Simulation summary

Formula  Case  Method  Remark  Enthalpy minus the summed enthalpies of the isolated reactants, all at 298 K [kJ mol⁻¹]
the product complex of the gas-phase oxygen transfer Ir(hfac)(CO)2 + N2O → IrO(hfac)(CO)2 + N2  singlet; hfac: hexafluoroacetylacetonate  PW6B95-D3(BJ)//ωB97X-D3(BJ)  not checked against measurements; spin-contaminated  106.0
intermediate of the gas-phase protolysis Ti(CH3)2Cp2 + HI → Ti(CH3)Cp2I + CH4  S = 0, reacting bonds present: only the original Ti-C and the newly formed H-C  ωB97M-V//ωB97X-D3(BJ)  not checked against measurements  -40.9
the reactant complex of the gas-phase ligand exchange CoCl2 + SiH(CH3)3 → CoHCl + SiCl(CH3)3  quartet  PW6B95-D3(BJ)//ωB97X-D3(BJ)  not checked against measurements  -57.3
entrance-channel complex of the gas-phase Mo(C₆H₆)(CO)₂ + Si₂H₆ → Mo(C₆H₆)(SiH₃)₂(CO)₂ oxidative addition  spin-zero state  PBE0-D3(BJ)//ωB97X-D3(BJ)  not checked against measurements  -144.0
product complex of the gas-phase ligand exchange Ni(acac)2 + SiH₂I₂ → Ni(acac)I + SiH₂IOC(CH₃)(CHC(CH₃)(O))  triplet; acac: acetylacetonate  PBE0-D3(BJ)//ωB97X-D3(BJ)  not checked against measurements; a ground state's spin is unsure  -92.9
reactant complex (RC) for the ligand-exchange reaction NiCl₂ + SiH(CH₃)₃ → NiHCl + SiCl(CH₃)₃ in the gas phase  2S+1 = 3  PW6B95-D3(BJ)//ωB97X-D3(BJ)  not checked against measurements  -60.5
reactant complex of the gas-phase silylation Sc(N(CH3)2)3 + Si2H6 → Sc(N(CH3)2)2(SiH3) + SiH3N(CH3)2  spin-zero state  ωB97M-V//ωB97X-D3(BJ)  not checked against measurements  -37.1
reactant complex of the gas-phase ligand exchange TaH3Cp2 + Al(CH3)3 → TaH3(CH3)Cp + Al(CH3)2Cp  spin-zero state  ωB97M-V//ωB97X-D3(BJ)  not checked against measurements  -71.3
exit-channel complex of the gas-phase NbI₅ + Al(C₂H₅)₃ → Nb(C₂H₅)I₄ + Al(C₂H₅)₂I ligand exchange  spin-zero state  ωB97M-V//ωB97X-D3(BJ)  not checked against measurements  -129.3
entrance-channel complex for gas-phase formation of SiH₂ClSiHI₂ from SiH₂I₂ and SiHCl by insertion  spin-zero state  PW6B95-D3(BJ)//ωB97X-D3(BJ)  not checked against measurements  -37.5
exit-channel complex of the gas-phase RhF₆ + Zn(C₂H₅)₂ → Rh(C₂H₅)F₅ + Zn(C₂H₅)F ligand exchange  spin-3/2 state  PBE0-D3(BJ)//ωB97X-D3(BJ)  not checked against measurements  -503.3
an intermediate of the gas-phase ligand exchange WH(O)Cl3 + BH3 → WH2(O)Cl2 + BH2Cl  singlet, with both the old and the new bonds  PW6B95-D3(BJ)//ωB97X-D3(BJ)  not checked against measurements  -72.6
the reactant complex of the gas-phase protolysis WBr5 + CH3OH → W(CH3O)Br4 + HBr  doublet  PBE0-D3(BJ)//ωB97X-D3(BJ)  not checked against measurements; strong spin-orbit coupling is left out  -68.3
the product complex of the gas-phase ligand exchange WH(O)Cl3 + AlH3 → WH2(O)Cl2 + AlH2Cl  singlet  PW6B95-D3(BJ)//ωB97X-D3(BJ) (ωB97X-V for some structures)  not checked against measurements  -179.7
product complex of the gas-phase reaction Ru(cyclo[CHCHCHCHN])(EtCp) + Si(CH3)(OSiH3)3 → Ru(cyclo[CHCHCHCHN])(CH3) + Si(OSiH3)3(cyclo[C(CH2CH3)CHCHCHCH])  singlet; second reactant: a molecular model of a methyl; surface modeled: a low-k organosilicate  r²SCAN-D4//ωB97X-D3(BJ)  not checked against measurements  142.6
intermediate of the gas-phase ligand exchange Rh(Me-amd)(CO)2 + AlCl3 → RhCl(CO)2 + Al(Me-amd)Cl2  singlet, with both the old and the new bonds; Me-amd: N,N'-dimethylacetamidinate  PBE0-D3(BJ)//ωB97X-D3(BJ)  not checked against measurements  -180.7
encounter complex in the gas-phase protolytic reaction of MoO₂(CH₃O)Br with CH₃OH yielding MoO₂(CH₃O)₂ and HBr  spin-zero state  r²SCAN-D4//ωB97X-D3(BJ)  not checked against measurements  -47.5
pre-reaction complex for the gas-phase abstraction reaction CoCl₂ + SiCl₃ → CoCl + SiCl₄  2S+1 = 3  r²SCAN-D4//ωB97X-D3(BJ)  not checked against measurements  -141.1
reactant complex of the gas-phase abstraction Cu(Me-amd) + O → Cu(CH3NC(CH3)NCH2) + OH  triplet; Me-amd: N,N'-dimethylacetamidinate  PW6B95-D3(BJ)//ωB97X-D3(BJ)  not checked against measurements  -256.1
product complex of the gas-phase silylation Co(Me-amd)2 + SiH4 → Co(Me-amd)(SiH3) + HMe-amd  quartet; HMe-amd: N,N'-dimethylacetamidine, Me-amd: N,N'-dimethylacetamidinate  PW6B95-D3(BJ)//ωB97X-D3(BJ)  not checked against measurements  3.4
product complex for the gas-phase silylation reaction HfI₄ + SiH₂Cl₂ → Hf(SiHCl₂)I₃ + HI  spin-zero state  r²SCAN-D4//ωB97X-D3(BJ)  not checked against measurements  163.5
reactant complex of the gas-phase ligand exchange Ir(acac)3 + BH3 → IrH(acac)2 + BH2OC(CH3)(CHC(CH3)(O))  singlet; acac: acetylacetonate  PBE0-D3(BJ)//ωB97X-D3(BJ)  not checked against measurements  -62.1
reactant complex of the gas-phase protolysis CoCl₂ + CH₃CH(CH₃)OH → Co(CH₃CH(CH₃)O)Cl + HCl  spin-3/2 state  PBE0-D3(BJ)//ωB97X-D3(BJ)  not checked against measurements  -97.5
the reactant complex of the gas-phase ligand exchange SiH3I + AlH3 → SiH4 + AlH2I  singlet  PBE0-D3(BJ)//ωB97X-D3(BJ)  not checked against measurements  -38.7
entrance-channel complex of the gas-phase RhCl(CO) + Cl₂ → RhCl₃(CO) oxidative addition  2S+1 = 3  r²SCAN-D4//ωB97X-D3(BJ)  not checked against measurements  -44.6
the reactant complex of the gas-phase protolysis Cu(acac)2 + H2O2 → Cu(acac)(OOH) + Hacac  doublet; Hacac: acetylacetone (enol), acac: acetylacetonate  ωB97M-V//ωB97X-D3(BJ)  not checked against measurements  -40.3
intermediate of the gas-phase ligand exchange TiHCpCl2 + BH3 → TiH2CpCl + BH2Cl  spin multiplicity 1, containing both the breaking and the forming bonds  PBE0-D3(BJ)//ωB97X-D3(BJ)  not checked against measurements  -102.9
the reactant complex of the gas-phase ligand exchange Ni(CH2CHCH2)Cp + Al(N(CH3)2)3 → Ni(N(CH3)2)Cp + Al(CH2CHCH2)(N(CH3)2)2  singlet  ωB97M-V//ωB97X-D3(BJ)  not checked against measurements  -32.8
encounter complex in the gas-phase protolytic reaction of RuClF(CO)₃ with HF yielding RuF₂(CO)₃ and HCl  spin-zero state  PBE0-D3(BJ)//ωB97X-D3(BJ)  not checked against measurements  -80.5
reactant complex of the gas-phase abstraction TiCpCl3 + GeH3 → TiCpCl2 + GeH3Cl  doublet state  r²SCAN-D4//ωB97X-D3(BJ)  not checked against measurements  -5.0
the reactant complex of the gas-phase protolysis ScCl2I + HI → ScClI2 + HCl  singlet  PW6B95-D3(BJ)//ωB97X-D3(BJ)  not checked against measurements  -58.0
reactant complex (RC) for the ligand-exchange reaction PtF₆ + Ga(CH₃)₃ → Pt(CH₃)F₅ + Ga(CH₃)₂F in the gas phase  2S+1 = 3  PBE0-D3(BJ)//ωB97X-D3(BJ)  not checked against measurements; strong spin-orbit coupling is left out  -289.7